Computed values

Within PBEsol+D3, rhombohedral GaBP2 in R3m, #160 (remark: doubtful) is found to have a computed widest gap near the Fermi level of 0.437 eV and a computed gap between filled and empty levels of 0.437 eV. Within SCAN, a Pb-on-Mo substitution in β-MoGe2 (+1% biaxial strain in the (001) plane, 1/9 doping) is found to have a density of states within about 0.4 eV of the Fermi level of 0.296 states/eV per atom. Within BLYP, TiTaSi4 in Amm2 is found to have a density of states within about 0.2 eV of the Fermi level of 0.445 states/eV per atom. Within PBE, the (100) tetragonal In2GaAs3 surface in I-4m2, #119 (slab thickness = 8.4 Å) is found to have an electron affinity of 3.98 eV. Within PBEsol, a substitutional P dopant in a sheet of C (sublattice concentration 1/32) is found to have an electron affinity of 4.32 eV. Within PBEsol, orthorhombic SnGeO4 in Cmmm, #65 is found to have a computed smallest direct gap of 0.968 eV. Se substituting for Br in RbBr in P4/mmm (under +1% of biaxial strain in the (001) plane, 6.25% Se) was studied in WC, where its net spin moment of the cell equals 1 μB and its largest spin moment on one atom equals 0.792 μB. Within r2SCAN, orthorhombic LaAu in Cmcm, #63 (with -0.5% equibiaxial strain applied parallel to (001)) is found to have a density of states within about 0.4 eV of the Fermi level of 0.727 states/eV per atom. The neutral H interstitial in wurtzite SiC (supercell of 48 atoms) was studied in revTPSS, where its net spin moment of the cell equals 1 μB and its largest spin moment on one atom equals 0.258 μB. monoclinic TlTiPSe5 in C2/m, #12 was studied in r2SCAN (remark: doubtful: it includes the strain energy of another functional's geometry), where its energy of formation equals -0.67 eV/atom. orthorhombic AlInGa4N6 in Cmm2, #35 was studied in PBEsol (remark: doubtful: it includes the strain energy of another functional's geometry), where its energy of formation equals -0.21 eV/atom. the (010) orthorhombic Ta2O5 surface in Cmmm, #65 (slab thickness = 19.7 Å) was studied in PBE0@PBE, where its electron affinity equals 3.78 eV. Experimentally, Ta2O5 (phase not stated) has an electron affinity of 3.2 eV.